Calculated properties

compound; space group; system; functional; result
SrIn; R-3m; started as R-3m; RPA@r2SCAN; formation energy -0.33 eV/atom
rhombohedral Y2C3N6; R-3c; +3.6% biaxial strain in the (0001) plane; r2SCAN meta-GGA; volume 17.1 Å³/atom
orthorhombic AuNCO; Cmcm; at 8 GPa; HSE06+D3; calculated band gap 1.51 eV
NaLi2MoO4; P-421m; -; DFT (PBEsol); volume 9.1 Å³/atom